zircon (ZrSiO₄) (gap: HSE06, wavelength: 193, thickness: 500) was studied in an independent-particle absorption spectrum (r2SCAN, shifted to HSE06's gap), where its calculated blueshift of the optical absorption onset from the electronic band gap equals 0.32 eV, its polarization anisotropy of the absorption onset equals 0.01 eV, its absorption coefficient at 193 nm equals 0.00 per μm, its theoretical maximum solar cell efficiency for a film 500 nm thick equals 0.0 %, its index of refraction n for 193 nm light equals 2.36 and its birefringence at 193 nm equals 0.015. When ZrSiO4 (I41/amd) is measured, the refractive index is 1.95 (zircon, average) and the size of the birefringence is 0.055 (zircon, single crystal, visible).

MgB₂H₂F₆ [P-3, no. 147] (gap: HSE06, wavelength: 589, thickness: 500) was studied in an independent-particle absorption spectrum (r2SCAN, shifted to HSE06's gap), where its calculated blueshift of the optical absorption onset from the electronic band gap equals 0.29 eV, its polarization anisotropy of the absorption onset equals 0.41 eV, its absorption coefficient at 589 nm equals 0.00 per μm, its theoretical maximum solar cell efficiency for a film 500 nm thick equals 0.0 %, its index of refraction n for 589 nm light equals 1.35 and its birefringence at 589 nm equals 0.005.

Zn₂Be₄Ca₃As₆ [P-3m1, no. 164] (gap: HSE06, wavelength: 589, thickness: 500) was studied in an independent-particle absorption spectrum (r2SCAN+rVV10, shifted to HSE06's gap), where its calculated blueshift of the optical absorption onset from the electronic band gap equals 1.39 eV, its index of refraction n for 589 nm light equals 3.43 and its birefringence at 589 nm equals 0.164.

AlCuSiTe₄ [I-4, no. 82] (gap: HSE06, wavelength: 589, thickness: 500) was studied in an independent-particle absorption spectrum (r2SCAN+rVV10, shifted to HSE06's gap), where its calculated blueshift of the optical absorption onset from the electronic band gap equals 0.38 eV, its index of refraction n for 589 nm light equals 3.34 and its birefringence at 589 nm equals 0.464.

Within an independent-particle absorption spectrum (r2SCAN+rVV10, shifted to HSE06's gap), OsSi₄P₄ [P1, no. 1] (gap: HSE06, wavelength: 589, thickness: 500) is found to have a calculated blueshift of the optical absorption onset from the electronic band gap of 0.62 eV, a polarization anisotropy of the absorption onset of 0.19 eV, an absorption coefficient at 589 nm of 0.00 per μm, a theoretical maximum solar cell efficiency for a film 500 nm thick of 7.0 %, an index of refraction n for 589 nm light of 3.87 and a birefringence at 589 nm of 0.129.